Task: estimate the PBE0-D3(BJ)//ωB97X-D3(BJ) result for the gas-phase reaction HfI4 + cyclo[OSiH2OSiH2] → Hf(OSiH2OSiH2I)I3 (second reactant: a molecular model of a siloxane ring of two Si; surface modeled: silica) (remark: not checked against measurements).
Answer: enthalpy barrier at 298 K with respect to the free reactants on the singlet potential energy surface -47.5 kJ/mol

Q: What does PW6B95-D3(BJ)//ωB97X-D3(BJ) give for an oxidative-addition intermediate for Co(CH2CHCH2)(CO)2(g) + H2(g) → CoH2(CH2CHCH2)(CO)2(g) (on the singlet surface, new bonds made with the old ones still present) (remark: not checked against measurements)?
A: The enthalpy at 298 K with respect to the infinitely separated reactants is 12.8 kJ/mol.

Task: estimate the rev-vdW-DF2//r²SCAN+rVV10 result for the reaction [C2H3O2]* + HfCl4 → Cl* + [C2H3O2]HfCl3* at a full inhibitor layer of acetic acid (bound by AcOH → C2H3O2* + ½ H2; 7.6 per nm²) on bare Ru(0001) (1.57 nm² cell) (remark: not checked against measurements; a chelated product may be lower; a product has no bond to the surface, and might desorb).
Answer: ΔE, separated reactants → adsorbed products -0.74 eV

Q: What does HSE06 on r²SCAN geometries give for an O atom (bonded to 2 In, 1 Ga and 1 Zn at 1.84 to 2.38 Å) in amorphous InGaZnO4 with a low mass density of 5.53 g cm⁻³ (non-defective cell, melt-quench realization 7) (remark: such values missed their lab check; a learned potential made the glass)?
A: The ¹⁷O quadrupole coupling constant (C_Q) is -2.70 MHz.

Q: What does r²SCAN+rVV10 give for EtSH adsorbed on bare Ta(110) (coverage 0.81 per nm², intact) (remark: at best metastable, as a reacted form is lower in r2SCAN+rVV10)?
A: The d_min(S_ads-Ta_surf) is 2.50 Å, the maximum change in S–C bond length upon adsorption is 0.024 Å and the maximum change in S–H bond length upon adsorption is 0.021 Å.

Q: What does r²SCAN+rVV10 give for a surface Ge atom (bonded to 3 Ge, and to N of the adsorbate; 0.6 Å below the adsorbate-free surface's top heavy atom; one of 3 alike) beside the adsorbed product of the step Hf(NEtMe)4 → Hf(NEtMe)3* + NEtMe* on adsorbate-free Ge(100) with buckled Ge-Ge dimers in a p(2×2) arrangement (adsorbate coverage of 0.78 per nm²) (remark: the product may have lower forms)?
A: The d_min(Ge–Ge) is 2.45 Å, the largest bond length d(Ge–Ge) is 2.55 Å and the Ge–N bond length to the adsorbate is 2.02 Å.

Q: What does HSE06 give for an O vacancy near the interface of Hf0.5Zr0.5O2/SiO2 on Si(001) (2.6 Å into the amorphous SiO2 from interface 3, the second interface of SiO2 with Hf0.5Zr0.5O2, at a site bonded to 1 Hf + 1 Si) (remark: one site in one model; this method missed its lab check)?
A: The optical (vertical) transition level ε_opt(+1→0) above the valence band edge of Si is 1.56 eV, the Franck-Condon relaxation energy in charge state 0 after the vertical transition from +1 is 1.23 eV and the offset ΔQ of the potential energy minima in the configuration coordinate diagram, +1/0 is 7.6 amu^½ Å.

Task: estimate the r²SCAN+rVV10 result for a surface O atom (bonded to 5 Al; 2.1 Å below the adsorbate-free surface's top heavy atom; one of 3 alike) beside the adsorbed product of the step SiMe3Cl → SiMe3* + Cl* on Al2O3(0001) (α phase, clean surface) (adsorbate coverage of 0.73 per nm²) (remark: the product may have lower forms).
Answer: d_min(O–Al) 1.87 Å and largest bonded O–Al distance 2.22 Å

Task: estimate the PBEsol result for sulfur incorporated on the arsenic sublattice in zincblende aluminium arsenide (defect charge of +1).
Answer: nearest-neighbor S–Al distance (4 Al atoms) 2.47 Å and stretching force constant between sulfur and each of its 4 nearest aluminum atoms 2.2 eV/Å²

Q: What does ωB97M-V give for the gas-phase reaction Ga(acac) + H2O → Ga(OH) + Hacac (acac: acetylacetonato)?
A: The magnitude of the imaginary frequency at the transition state is 543 cm⁻¹, the internuclear distance of the partially broken O-H bond in the activated complex is 1.254 Å, the internuclear distance of the partially broken Ga-O bond in the activated complex is 3.698 Å, the transition-state O-H bond length (bond being formed) is 1.148 Å and the transition-state Ga-O bond length (bond being formed) is 1.978 Å.

Task: estimate the r²SCAN+rVV10 result for the reaction Si-Si + H2O → Si-OH + H-Si of one molecule with one Si-Si bond in hydrogenated amorphous silicon, with 10% H (modelled as H12Si108) (at one 2.43 Å bond picked for a low transition state and for a low product, with the attacked Si bonded to 4 Si, and the leaving Si to 4 Si at angles of 62°, 91° and 119° to the bond, before the molecule comes) (remark: a learned potential made the glass).
Answer: net Bader charge of the silicon atom under attack -0.12 e and Bader charge of the leaving silicon -0.11 e

Task: estimate the DD-r²SCAN result for iron incorporated on the titanium sublattice in anatase titanium(IV) oxide (lowest formation energy configuration for each q) (remark: the supercell may bias an open shell's anisotropy; not checked against measurements).
Answer: dΔE_f/dε for (001) in-plane biaxial strain (positive in tension), q = -2, εF = 0 at the VBM -183 meV/% and slope of defect formation energy vs. tensile strain, uniaxial stress along [100], charge -2, Fermi level at the valence band edge -73 meV/%

Q: What does HSE06 give for a vacant aluminum site adjacent to silicon incorporated on the aluminum sublattice in wurtzite aluminium nitride (P63mc, #186) (at the energy minimum of the migration path) (remark: a rival form or path lies close; not checked against measurements)?
A: The lowest principal value of the elastic dipole tensor for q = -2, EF = E_VBM (positive = expansive) is -11.4 eV, the intermediate principal value of the force dipole tensor (elastic dipole, positive for dilation of the crystal) in the -2 charge state, EF at the valence band top is 11.2 eV and the P1 in the -2 charge state for EF = Ev (elastic dipole principal values ordered P1 ≥ P2 ≥ P3, positive for dilatation of the crystal) is 11.3 eV.

Q: What does harmonic transition-state theory on r²SCAN+rVV10//rev-vdW-DF2 give for the reaction Ir(EtCp)(chd)* → Ir(EtCp)* + chd* on Ir(211) precovered with 1.6 (EtCp) per nm² (1.82 nm² cell, chd: 1,3-cyclohexadiene) (remark: the same calculation in rev-vdW-DF2 missed its lab check on clean surfaces' barriers; may be too fast, as any rise to the separated fragments isn't counted)?
A: The 200 °C forward rate constant, log10(k/s⁻¹) is 6.1, the 300 °C forward rate constant, log10(k/s⁻¹) is 7.3, the 400 °C forward rate constant, log10(k/s⁻¹) is 8.3 and the decadic logarithm of the reactive sticking coefficient at 300 °C in the absence of blocking by the layer is 0.0.

Task: estimate the r²SCAN+rVV10 result for Mn-for-Al substitution at the (10-10) 180° domain wall of wurtzite-structure AlN (zigzag IDB*, defect charge -1 e, 1 defect/93 Å² of domain wall, wall constrained to stay flat while moving) (remark: not checked against measurements; uncorrected for its images' field, which can attract the wall).
Answer: Ea for the wall step through the defect, easier direction 3.046 eV, domain-wall step barrier through the defect, harder direction 3.279 eV, largest overall uphill energy for the domain wall to get past the defect, easier of the two directions 3.280 eV and maximum cumulative energy rise as the domain wall passes the defect, harder direction 3.280 eV

Task: estimate the PBEsol result for the band of the rock of SiH3 bonded to N (the lower in wavenumber of 2 such; one mode per cell) at the reacting site after the step N-H* + SiH3(NiPr2) → N-SiH3* + HNiPr2 on β-Si3N4(0001) with 6.0 NH2 and 6.0 NH per nm² (1.5 nm² cell) (remark: not checked against measurements; the product may have lower forms; rough, from few k-points).
Answer: infrared intensity per cell, sum of the two in-plane polarizations 77 km/mol

Task: estimate the r²SCAN+rVV10 result for the etch step (*Ge)(*Si)(*SiH)SiF + HF(g) + H2O(g) → (*Ge)(*SiH)SiF2 + *SiH + H2O(g) (HF breaking the Si-Si back bond, with H2O as the proton's relay; Ge in place of one of the site's Si neighbours) on dimer-reconstructed Si(100)-(2×1) surface with each dimer atom capped by one H (in-plane supercell area: 1.18 nm2) (remark: the saddle covers only a later part of the step).
Answer: lower-bound estimate of the imaginary harmonic frequency at the transition state 151 cm⁻¹

Task: estimate the r²SCAN+rVV10 result for monoclinic (P21/c) ZrO2 (clamped to the polar phase's (011) plane at -3% biaxial strain, in its own lowest orientation).
Answer: average Z*_Born(Zr) 5.32 e and average Z*_Born(O) -2.66 e

Task: estimate the PBE0-D3(BJ)//ωB97X-D3(BJ) result for dissociative ionization of gas-phase TeBr2 by electron impact to give TeBr⁺ + Br + 2e⁻ (remark: not checked against measurements).
Answer: Eth (thermochemical, 0 K) 10.74 eV

Q: What does transition-state theory with Eckart tunneling on ωB97M-V//ωB97X-D3(BJ) give for the gas-phase ligand exchange Pt(acac)2 + AlH(CH3)2 → PtH(acac) + Al(acac)(CH3)2 (acac: acetylacetonate) (remark: not checked against measurements; overstated, as the saddle lies below the reactants; the pair may be trapped as a complex)?
A: The log10 k at 100 °C (high-pressure limit, k in cm³ molecule⁻¹ s⁻¹) is -12.2, the log10 k at 200 °C (high-pressure limit, k in cm³ molecule⁻¹ s⁻¹) is -12.8, the log10 k at 300 °C (high-pressure limit, k in cm³ molecule⁻¹ s⁻¹) is -13.1 and the log10 k at 400 °C (high-pressure limit, k in cm³ molecule⁻¹ s⁻¹) is -13.3.

Q: What does PBEsol + Landauer transport give for fluorine impurity at the Σ5 (310)[001] symmetric tilt boundary in fcc copper (sitting substitutionally on Cu positions, solute excess counted as 4.95 solute atoms per nm²) (remark: the same calculation in r2SCAN missed its lab check on pure metals' clean boundaries; the solute changed the boundary's structure)?
A: The change in specific resistance relative to the clean grain boundary is 0.54 fΩ m², the specific resistance (resistance × area) is 0.692 fΩ m², the mean electron reflection probability is 44.2 % and the area-normalised Landauer conductance, G/A is 0.6396 ×10¹⁵ S/m².

Q: What does rev-vdW-DF2 give for the reaction Cu(Cp)* → Cu(cyclo[CCHCHCHCH])* + H* on Al-terminated θ-CuAl2(001) (remark: this method missed its lab check)?
A: The intrinsic activation energy of the surface step, from the adsorbed reactant is 1.37 eV.

Q: What does transition-state theory on r²SCAN+rVV10 give for the reaction N2(g) → N2* (addition to dangling bonds; one N atom bonds to each site) at two neighbouring atoms of a step's edge (bare Si and bare Si) on otherwise H-covered 4H-SiC(000-1) with bilayer steps (2.62 nm² cell) (remark: this method missed its lab check on barriers; a spin crossing wasn't calculated; a structure isn't fully relaxed; its electronic state is in doubt)?
A: The log10 of the gas-surface reaction rate in s⁻¹ per free site at a reactant gas pressure of 1 Torr and 1100 °C is 3.4, the log10 of the gas-surface reaction rate in s⁻¹ per free site at a reactant gas pressure of 1 Torr and 1350 °C is 3.5 and the log10 of the gas-surface reaction rate in s⁻¹ per free site at a reactant gas pressure of 1 Torr and 1600 °C is 3.6.

Task: estimate the r²SCAN+rVV10 result for one triplet O2 molecule in vitreous Si2N2O (solute at rest in its lowest-energy site in one amorphous cell, centred 2.31 Å from the nearest atom of the solute-free host, minimum solute–host separation r(O–O) = 2.48 Å) (remark: a learned potential made the glass; the search can miss sites where the gas takes an electron or reacts).
Answer: ω_harm of the guest (highest mode, fixed host) 1590 cm⁻¹, 2nd highest harmonic vibrational wavenumber of the guest in the rigid glass 270 cm⁻¹, rigid-host harmonic frequency ω of guest mode 3 (in descending order of frequency) 230 cm⁻¹, harmonic vibrational frequency of the guest's 4th highest mode with the glass atoms frozen 180 cm⁻¹, harmonic vibrational frequency of the guest's 5th highest mode with the glass atoms frozen 160 cm⁻¹ and harmonic vibrational frequency of the guest's 6th highest mode with the glass atoms frozen 60 cm⁻¹